Calculated properties

When a neutral cobalt antisite on the vanadium site in intermetallic ZrVCo₄ (space group F4̄3m) (24-site supercell) is calculated with MGGAC, the mean density of states in a window of roughly ±0.4 eV centred on EF is 0.824 states/eV per atom, the spin polarization around the Fermi energy is -22.34 %, the total spin magnetic moment of the cell is 28.73 μB and the maximum site-projected spin moment is 1.878 μB. We ran HSE06 on a neutral silicon-site vacancy in gadolinium manganese silicide GdMnSi (space group P4/nmm) (24-site supercell) and found that its mean density of states in a window of roughly ±0.4 eV centred on EF is 0.498 states/eV per atom, its spin polarization around the Fermi energy is -23.28 %, its total spin magnetic moment of the cell is 92.03 μB and its maximum site-projected spin moment is 7.344 μB. We ran HSE06 on a substitutional titanium impurity at the zirconium site in zirconium nickel germanide ZrNi₃Ge₂ (space group P6₃/mmc) (on 1 of 6 sublattice sites) and found that its mean density of states in a window of roughly ±0.4 eV centred on EF is 0.465 states/eV per atom. We ran HSE06+D3(BJ) on As substituting for Te (site 2 of 2) in Pt2SSe2Te (space group Pm) (1 in 4) and found that its mean density of states in a window of roughly ±0.4 eV centred on EF is 0.128 states/eV per atom. When the indium gallium antimonide InGaSb₂ (space group R3m) is calculated with PBEsol, the mean density of states in a window of roughly ±0.4 eV centred on EF is 0.064 states/eV per atom. We ran optB88-vdW on the niobium tungsten platinum silicide NbW₂Pt₂Si₆ (space group Cm) and found that its mean density of states in a window of roughly ±0.4 eV centred on EF is 0.453 states/eV per atom. We ran r2SCAN+rVV10 on Os substituting for Fe (site 2 of 3) in Hf6Fe5Ni (space group C2/m) (1 in 10) and found that its mean density of states in a window of roughly ±0.4 eV centred on EF is 0.564 states/eV per atom. We ran rev-vdW-DF2 on ZrTiSe₂S₂ (space group P2/m) and found that its mean density of states in a window of roughly ±0.4 eV centred on EF is 0.242 states/eV per atom.